Sb3InS3Se3 [#160] was studied in PET-OMAD-S+D3(BJ) (machine-learned potential), where its formation energy per atom equals -0.4 eV/atom.
ScGa2AlN4 [#156] (at 16 GPa) was studied in WC, where its theoretical direct band gap equals 2.962 eV.
A sheet of GeBi2Te4 (+1% biaxial strain in its plane) was studied in GGA-PBEsol (remark: doubtful), where its E_vac − E_VBM equals 5.3 eV.
Within r²SCAN, CaPb2 [#194] (-1% biaxial strain in the (0001) plane) is found to have an electronic DOS in a window of about ±0.2 eV centered on the Fermi energy of 0.394 states/eV per atom, an E(ε) − E(0) of 2.201 meV per atom and a mean in-plane stress σ∥ (positive = tensile) of -1.116 GPa.
Within GGA-PBEsol, InGa3N4 [#115] (-1.2% biaxial strain in the (001) plane) (remark: without LO-TO splitting) is found to have a maximum zone-center phonon frequency (no LO-TO splitting) of 679 cm⁻¹.
Within BLYP, SnC3O8 [#5] (remark: doubtful: it includes the strain energy of another functional's geometry) is found to have a formation energy per atom of -0.9 eV/atom.
Rb2PtF6 [#164] (+0.75% shear strain between [11-20] and [1-100]) was studied in GGA-PBE, where its static dielectric constant equals 7.
Within PW91, a 2D form of Nb2MoS4Se2 (remark: doubtful) is found to have an E_vac − E_VBM of 5.9 eV.
ScAlO3 perovskite [Pnma] (-1.5% uniaxial strain along [001]) was studied in MACE-MPA-0 (machine-learned potential), where its E(ε) − E(0) equals 1.959 meV per atom and its uniaxial stress (+ tensile, − compressive) equals -4.360 GPa.
Within DFT-LDA, Co3NiSi8 [Cmmm] (+1% uniaxial strain along [010]) is found to have an electronic DOS in a window of about ±0.4 eV centered on the Fermi energy of 0.264 states/eV per atom.
WMo2VS8 [Pmm2] was studied in PBE+D3(BJ), where its volume equals 17 Å3/atom.
CuAlCr4S8 [F-43m] (-1.5% biaxial strain in the (001) plane) was studied in PBE0, where its net spin moment equals 0.9 μB per atom.
Cu12AlZnBi2 [#187] was studied in AM05, where its electronic DOS in a window of about ±0.4 eV centered on the Fermi energy equals 0.313 states/eV per atom.
Within r2SCAN+rVV10, ilmenite-type MnGeO3 [#148] (+2.4% biaxial strain in the (0001) plane) is found to have a theoretical band gap Eg of 1.6 eV.
Cd2HgS3 [#119] (+2% biaxial strain in the (001) plane) was studied in r²SCAN, where its lattice parameter a equals 4.262 Å, its lattice parameter c equals 17.10 Å, its volumetric mass density equals 5.576 g cm⁻³, its average nearest-neighbour interatomic distance equals 2.559 Å, its minimum first-shell distance around Cd equals 2.555 Å and its longest Cd bond length in the first coordination shell equals 2.558 Å.
Within GGA-PBEsol, MnFe2Ni3 [Pmmm] (-0.75% biaxial strain in the (100) plane) is found to have a longest Mn bond length in the first coordination shell of 2.468 Å and a strain perpendicular to the (100) plane of 0.402 %.
Ca2Br3Cl [#6] (+1.2% uniaxial strain along [001]) was studied in GGA-PBEsol, where its electron band mass equals 0.72 m₀.
Within GGA-PBEsol, ZrAlB4 [#47] (+2% biaxial strain in the (001) plane) is found to have an electronic DOS in a window of about ±0.2 eV centered on the Fermi energy of 0.176 states/eV per atom, an E(ε) − E(0) of 10.88 meV per atom and a mean in-plane stress σ∥ (positive = tensile) of 9.238 GPa.
A 2D form of NaSbSeTe (+2.4% uniaxial strain along a shortest lattice vector, other dimensions held) was studied in RPBE, where its electron affinity equals 4.4 eV.
Cu6ZnBi [#25] (-1% biaxial strain in the (010) plane) was studied in SevenNet-l3i5 (machine-learned potential), where its E(ε) − E(0) equals 0.926 meV per atom and its mean in-plane stress σ∥ (positive = tensile) equals -1.010 GPa.
HfVSiGe [Pmm2] (+2.4% biaxial strain in the (001) plane) was studied in GGA-PBEsol, where its longest Hf bond length in the first coordination shell equals 3.033 Å and its strain perpendicular to the (001) plane equals -2.565 %.
MnNi3N [#123] was studied in SevenNet-l3i5 (machine-learned potential), where its bulk modulus K equals 121 GPa.
Within GGA-PBEsol, Zn2STe [#186] (remark: without LO-TO splitting) is found to have a maximum zone-center phonon frequency (no LO-TO splitting) of 324 cm⁻¹.
Within GGA-PBEsol, TiMo2NbO8 [#71] is found to have a formation energy per atom of -2.4 eV/atom.
Within GGA-PBE, KLuAg8Sb4 [#12] (at 6 GPa) is found to have an electronic DOS in a window of about ±0.4 eV centered on the Fermi energy of 0.196 states/eV per atom.
Within GGA-PBE, Hf3SiO8 [Cmmm] is found to have a theoretical direct band gap of 1.812 eV.
ScInCrO5 [#36] was studied in PBE+U, where its lattice parameter a equals 3.848 Å, its lattice constant b equals 10.26 Å and its lattice parameter c equals 10.61 Å.
Within GGA-PBEsol, C54 TiSi2 (+2% uniaxial strain along [010]) is found to have an electronic DOS in a window of about ±0.2 eV centered on the Fermi energy of 0.370 states/eV per atom, an E(ε) − E(0) of 4.974 meV per atom and a uniaxial stress (+ tensile, − compressive) of 6.175 GPa.
Within GGA-PBE, hydrophilite (CaCl2) is found to have a longest Cl bond length in the first coordination shell of 2.773 Å.
SnGe11 [#156] was studied in PET-OMAD-S (machine-learned potential), where its lowest optical-branch frequency at the BZ center (negative for an imaginary mode) equals 31.97 cm⁻¹.
Within GGA-PBE, Nb2CSi [#59] (at 3 GPa) is found to have an electronic DOS in a window of about ±0.2 eV centered on the Fermi energy of 0.584 states/eV per atom.
Zn6STe5 [Cm] (-1% biaxial strain in the (010) plane) was studied in GGA-PBE, where its E(ε) − E(0) equals 1.932 meV per atom and its mean in-plane stress σ∥ (positive = tensile) equals -0.925 GPa.